First-principles data

r2SCAN+SOC predicts that free holes in orthorhombic MgP$_2$ in Cmce (remark: The undoped crystal's own electrons and holes change the coefficient by 10 μV/K or more up to 10¹⁸ per cm³ at 900 K, and the second set's often at heavier doping and lower temperature too. Those values hang on the gap, and on giving electrons and holes the same relaxation time. r2SCAN usually makes a gap too narrow. HSE06 gives these bands a gap of 1.31 eV) has a Seebeck coefficient α for a doping density of 1e+18/cm³ at 600 K of 573 uV/K, a Seebeck coefficient α for a doping density of 1e+19/cm³ at 600 K of 376 uV/K, a Seebeck coefficient α for a doping density of 1e+20/cm³ at 600 K of 191 uV/K and a Seebeck coefficient α for a doping density of 1e+21/cm³ at 600 K of 80 uV/K.

r2SCAN+SOC predicts that free holes in pharmacolite (CaHAsO$_4$·2H$_2$O) (remark: The holes are so heavy that they may hop rather than move in bands, which the calculation assumes) has a Seebeck coefficient α for a doping density of 1e+18/cm³ at 300 K of 766 uV/K, a Seebeck coefficient α for a doping density of 1e+19/cm³ at 300 K of 568 uV/K, a Seebeck coefficient α for a doping density of 1e+20/cm³ at 300 K of 369 uV/K and a Seebeck coefficient α for a doping density of 1e+21/cm³ at 300 K of 170 uV/K.